Calculated properties

compound, system, method, remark, initial-state Bader charge of Hf (no core hole) [e], q_Bader(Hf) with the core hole (hole charge included) [e]
surface-hydroxylated m-HfO₂(-111) (2.3 OH_t and 2.3 OH_br per nm²), "surface Hf atom (bonded to 6 O, and to N of the adsorbate; 1.8 Å below the adsorbate-free surface's top heavy atom; one of 2 alike) beside the adsorbed product of the step O-H* + Mo(NtBu)2(NMe2)2 → O-Mo(NtBu)2(NMe2)* + HNMe2, adsorbed at a surface density of 0.76 × 10¹⁴ per cm²", r²SCAN on r²SCAN+rVV10 geometries, the product may have lower forms, 2.64, 2.77